Within r2SCAN+rVV10, the ligand transfer F* + AlCl(CH3)2 → Cl* + AlF(CH3)2, which hands Cl to a top Ni atom (originally bonded to 5 F) on NiF2 (110) surface (simulation cell with a 1.20 nm² cross-section parallel to the surface) (remark: not checked against measurements) is found to have an adsorption energy before reaction (negative if bound) of -2.34 eV. Within DFT (r2SCAN), an O atom (neighbours Ga at 1.81 Å (which has 4 O), In at 2.07 Å (5 O), In at 2.14 Å (4 O); 4.47 Å from the defect) at an O vacancy holding one H (charge 0; as H on metal; the missing O was bonded to 2 In and 1 Zn; nearest metals In at 2.0 Å, Zn at 2.1 Å, In at 2.6 Å, Ga at 3.2 Å and Ga at 3.3 Å) in a-InGaZnO4 (cooling rate 270 K/ps) (remark: not checked against measurements; a learned potential made the glass; it may ionize in a larger cell; this form is never the stable one in HSE06) is found to have an isotropic ¹⁷O hyperfine coupling of -64.9 MHz, a principal ¹⁷O hyperfine value (smallest in size) of -58.0 MHz, a principal ¹⁷O hyperfine value (middle in size) of -58.4 MHz and a principal ¹⁷O hyperfine value (largest in size) of -78.1 MHz. Within transition-state theory on ωB97M-V//r2SCAN+rVV10, the reaction O-H* + WF6 → O-WF5* + HF (first ligand exchange) on GaN(0001) with OH on 75% and H2O on 25% of the top-layer Ga atoms (cell cross-section 1.05 nm² parallel to the surface) (remark: r2SCAN+rVV10 missed its lab check on barriers; a higher saddle may lie on the way; other bonds change too; the polar slab has an unscreened field) is found to have a log10 of the rate of crossing the barrier in s⁻¹ (from the gas at 1 Torr, per free site, 400 °C) of 3.9, a log10 of the rate constant of crossing the barrier in s⁻¹ (from the adsorbed state, 100 °C) of 1.0, a log10 of the rate constant of crossing the barrier in s⁻¹ (from the adsorbed state, 200 °C) of 3.8, a log10 of the rate constant of crossing the barrier in s⁻¹ (from the adsorbed state, 300 °C) of 5.6 and a log10 of the rate constant of crossing the barrier in s⁻¹ (from the adsorbed state, 400 °C) of 6.8. Within TASK, the C_Si defect near the polar-face SiO2/4H-SiC interface (0.9 Å into the amorphous SiO2 from interface 2, the C face, (000-1), of 4H-SiC against SiO2, at a site bonded to 1 C + 3 O) (remark: one site in one model; the same calculation in HSE06 missed its lab check) is found to have an effective correlation energy U (charge -1) of -1.12 eV.